{"compound": "BaCo2As2", "space_group": "I4/mmm, #139", "system": "(101)-oriented surface, film thickness 11.0 Å", "method": "GGA-PBEsol", "work function [eV]": 4.09}
{"compound": "ordered Hf0.5Ti0.5GaAs", "space_group": "C2, #5", "system": "(100)-oriented surface, film thickness 4.4 Å", "method": "GGA-PBEsol", "work function [eV]": 4.25}
{"compound": "ordered Mg0.5Zn0.5O", "space_group": "Cmmm, #65", "system": "(100)-oriented surface, film thickness 3.9 Å", "method": "r²SCAN", "work function [eV]": 5.66}
{"compound": "NiCrO4", "space_group": "C2/m", "system": "sheet, 1 layer", "method": "PBE+D3(BJ)", "work function [eV]": 7.27}